According to LDA, As3 Co4 P1 S3 Se1 (R3) (remark: doubtful: it includes the strain energy of another functional's geometry) has a ΔE_mix vs. R3 Co4P4SeS3 and R3 Co4As4SeS3 of -3.184 meV atom⁻¹.
According to LDA, As1 Co4 P3 S3 Se1 (R3) (remark: doubtful: it includes the strain energy of another functional's geometry) has a ΔE_mix vs. R3 Co4P4SeS3 and R3 Co4As4SeS3 of 19.11 meV atom⁻¹.